Calculated properties

Calculations on the reaction F(g) → F(surface) on F adsorbed on clean GaAs(110), coverage 13.3 nm⁻² (1.35 nm² cell) with r2SCAN+rVV10 (remark: this method missed its lab check on metals; a rebuilt layer, which a real surface needn't reach) yield a cumulative average reaction energy up to this coverage, starting from zero of -4.41 eV.